ωB97M-V//ωB97X-D3(BJ) gives gaseous Ni(OMe)2 (name: dimethoxonickel) a Ni(3d) character of the attached electron's orbital at the anion's equilibrium geometry of 69 %, a Ni(4s) character of the attached electron's orbital at the anion's equilibrium geometry of 22 %, an O(2p) character of the attached electron's orbital at the anion's equilibrium geometry of 5 % and an excess-electron orbital RMS radius (optimised anion) of 1.2 Å. ωB97M-V//ωB97X-D3(BJ) gives gaseous NiCp(allyl) (name: (allyl)(cyclopentadienyl)nickel) a Ni(3d) character of the attached electron's orbital at the anion's equilibrium geometry of 50 %, a C(2p) character of the attached electron's orbital at the anion's equilibrium geometry of 47 % and an excess-electron orbital RMS radius (optimised anion) of 1.9 Å.